At the r²SCAN level, monoclinic ordered LuAl$_{0.25}$Ga$_{0.75}$C (space group Cm) shows a density of 9.033 g/cm³, a mean distance to the nearest neighbour of 2.165 Å, a lattice constant a of 6.717 Å, a lattice constant b of 9.763 Å, a lattice constant c of 5.767 Å and a β of the conventional cell of 106.9 °.
According to PBEsol, a (100) surface slab of SrSiAs$_{2}$O$_{8}$ (film thickness ~12 Å, plane indexed on the ordered lattice) has a work function of 7.3 eV.